crystal & space group & case & theory & result \\
\hline
AlCo$_8$Nb$_3$ & P3m1 & neutral point defect Va$_\text{Nb}$ (next to 12 Co and 4 Nb), relative to the pure elements, supercell of 36 atoms & DFT (r2SCAN) & formation energy E$_f$ 2.25 eV \\
AuLa$_2$ & Pnma & - & SOGGA11 & DOS near E$_F$ (about ±0.4 eV) 0.985 states/eV per atom \\